Calculated properties

stack of α-In2Se3-type Ga2Se3 (fourfold side down), α-In2Se3-type Ga2Se3 (fourfold side down) and α-In2Se3-type Ga2Se3 (fourfold side up) (bottom to top) in AbBcA BcCaB CbAaC stacking, bottom-up stacking notation, uppercase anions by optB86b-vdW (remark: not checked against measurements; rough, as the gap is nearly or fully closed) => interlayer distance between the facing atomic planes of layers 1 and 2 from the bottom 3.104 Å, interlayer distance between the facing atomic planes of layers 2 and 3 from the bottom 3.099 Å
5-layer stack of BN in Ab Ca Bc Cb Ba stacking, bottom-up stacking notation, uppercase anions by optB86b-vdW (remark: not checked against measurements) => interlayer distance between the facing atomic planes of layers 1 and 2 from the bottom 3.258 Å, interlayer distance between the facing atomic planes of layers 2 and 3 from the bottom 3.247 Å, interlayer distance between the facing atomic planes of layers 3 and 4 from the bottom 3.259 Å, interlayer distance between the facing atomic planes of layers 4 and 5 from the bottom 3.255 Å
a 5-layer stack of WS2 in AbA CaC AcA CaC AcA stacking, sites lettered from the bottom, anions in capitals by rev-vdW-DF2 (remark: not checked against measurements) => interlayer distance between the facing atomic planes of layers 1 and 2 from the bottom 3.051 Å, interlayer distance between the facing atomic planes of layers 2 and 3 from the bottom 3.055 Å, interlayer distance between the facing atomic planes of layers 3 and 4 from the bottom 3.055 Å, interlayer distance between the facing atomic planes of layers 4 and 5 from the bottom 3.056 Å
4-layer MoS2 slab with the stacking sequence AbA BcB CbC AcA, bottom-up stacking notation, uppercase anions by LDA (remark: not checked against measurements) => interlayer distance between the facing atomic planes of layers 1 and 2 from the bottom 2.893 Å, interlayer distance between the facing atomic planes of layers 2 and 3 from the bottom 2.929 Å, interlayer distance between the facing atomic planes of layers 3 and 4 from the bottom 2.893 Å